Calculated properties

r2SCAN meta-GGA run on amorphous InGaZnO4, O atom (bonded to 2 In and 2 Zn at 1.96 to 2.30 Å), defect-free, quenched sample 4 (remark: such values missed their lab check; a learned potential made the glass) finished: ¹⁷O quadrupolar coupling constant C_Q = -3.18 MHz, EFG asymmetry parameter η = 0.37